Simulation summary

N12-SX run on AsAuCaSr (F-43m), in the SrCaAuSb lattice finished: computed smallest direct gap = 0.531 eV
LDA run on Cs4AuIBrCl (P2/m) (remark: doubtful: it includes the strain energy of another functional's geometry) finished: enthalpy of mixing ΔH_mix from the P2/m end members Cs4AuBr2Cl and Cs4AuI2Cl = 1.195 meV atom⁻¹